Simulation summary

Q: What does rev-vdW-DF2 give for an ultrathin sheet of monoclinic Ga<sub>2</sub>InSe<sub>3</sub> [Cm] (2 ML)?
A: The theoretical energy gap is 1.05 eV.

Task: estimate the GGA-PBEsol result for substitutional cadmium on the aluminum site (site 1 of 4) in monoclinic Al<sub>4</sub>As<sub>5</sub>Ga [Cm] (25% Cd-doped).
Answer: theoretical widest DOS gap near the Fermi level E<sub>F</sub> 0.886 eV and theoretical E<sub>gap</sub> (HOMO-LUMO) 0.000 eV

Task: estimate the GGA-PBEsol result for trigonal PtSeTe [P3m1].
Answer: cell length a 3.915 Å and cell length c 4.933 Å

Q: What does GGA-PBE give for the (11-20) surface plane of trigonal La<sub>3</sub>O<sub>6</sub>Y [P3m1] (3.8 Å thin film)?
A: The E<sub>vac</sub> − E<sub>CBM</sub> is 1.31 eV.